First-principles data

formula	space group	case	theory	result	experimental value
Sn2GdLi	Cmcm	-	DFT (PBE)	formation energy -0.50 eV per atom	-
AlFeCoO4	Imma	-	DFT (PBE)	largest atomic magnetic moment 3.68 μB; spontaneous magnetization 0.00 T; absolute spin polarisation at the Fermi level 0.0 %; lowest energy among non-FM spin configurations, referenced to FM -6 meV per magnetic atom	AlFeCoO4 (spinel, Fd-3m): saturation moment per atom 0.133 μB (0 K)
TlAgO2	R-3m	-	hybrid DFT (HSE06)	calculated bandgap energy 0.29 eV	-
HgCsSbSe3	Cmcm	-	DFT (r2SCAN)	net spin moment 0.00 μ_B/atom	-
TcPbI2Cl4	P-1	-	r2SCAN+rVV10	largest atomic magnetic moment 1.96 μB; spontaneous magnetization 0.00 T; lowest energy among non-FM spin configurations, referenced to FM -24.4 meV per magnetic atom	-
BePd2Zr	Fm-3m	-	DFT (r2SCAN)	average volume per atom 15.4 A^3/atom	-
MgMn5As4	P-3m1	-	DFT (r2SCAN)	net spin moment 0.00 μ_B/atom	-
TlWSe2Cl	Pca21	-	hybrid DFT (HSE06)	calculated Eg (direct) 2.02 eV	-
K2AgAuBr6	P21/c	-	r2SCAN+rVV10	average volume per atom 30.8 A^3/atom	-
BaCa6Cu	Cmcm	-	DFT (PBE)	density ρ 2.28 g/cm³; E_coh 2.12 eV per atom; density of states at the Fermi energy 1.32 per eV per atom	-
Cu4Zr3Si4	Immm	-	DFT (r2SCAN)	formation energy -0.62 eV per atom	-
NiSb2	Pnnm	-	r2SCAN+rVV10	formation energy -0.21 eV per atom	formation enthalpy -74.1 kJ/mol, or -0.256 eV/atom (ε)
BaLiSb	P-6m2	-	DFT (PBE)	net spin moment 0.00 μ_B/atom	-
SnRhLu	P-62m	-	DFT (r2SCAN)	modulus of rigidity 47 GPa; elastic modulus (E) 124 GPa	-
In8NiZr2	P4/mmm	-	DFT (r2SCAN)	modulus of rigidity 26.4 GPa; elastic modulus (E) 72 GPa	-
MnBeF4	I4_1/a	-	DFT (r2SCAN)	formation energy -3.17 eV per atom	-
VTiCl6	Fdd2	-	DFT (PBE)	density ρ 2.56 g/cm³; decomposition energy (negative if stable) 6 meV per atom; E_coh 3.90 eV per atom	-
Li4GeS4	I-42m	-	DFT (r2SCAN)	density ρ 2.09 g/cm³; E_coh 3.59 eV per atom	Li4GeS4 (orthorhombic, Pnma): density 2.255 g/cm³ (calculated from X-ray cell)
V2BeSiO8	P-4	start: r²SCAN	GW (G0W0@r2SCAN)	calculated bandgap energy 6.12 eV	-
MnKO2	I-42d	-	DFT (PBE)	net spin moment 0.00 μ_B/atom	-
Y3O4Br	Cmcm	-	r2SCAN+rVV10	density ρ 4.98 g/cm³; decomposition energy (negative if stable) 3 meV per atom; E_coh 6.91 eV per atom	-
MnCuLiSe2	I-4	-	DFT (r2SCAN)	average volume per atom 20.2 A^3/atom	-
RhV3B4	Pmmm	-	DFT (PBE)	modulus of rigidity 158.1 GPa; elastic modulus (E) 396 GPa	-
Ca2InNbO6	P21/c	-	DFT (PBE)	formation energy -2.61 eV per atom	-
VUSe3	Pnma	-	DFT (r2SCAN)	average volume per atom 22.6 A^3/atom	-
AlBeON	Pca2_1	-	DFT (r2SCAN)	average volume per atom 8.6 A^3/atom	-
FeCoF6	P-1	-	r2SCAN+U	average volume per atom 13.5 A^3/atom	-
MgZrCo4	F-43m	-	DFT (PBE)	net spin moment 0.60 μ_B/atom	-
CsAsSO6	Cmcm	-	hybrid DFT (HSE06)	calculated bandgap energy 5.05 eV	-
Cu2MgO3	Pmmn	-	DFT (PBE)	modulus of rigidity 52 GPa; elastic modulus (E) 132 GPa	-
Bi4Te3S3	Pm	-	DFT (PBE)	formation energy -0.31 eV per atom	-
SnPbSe2	Pmc2_1	-	r2SCAN+rVV10	net spin moment 0.00 μ_B/atom	-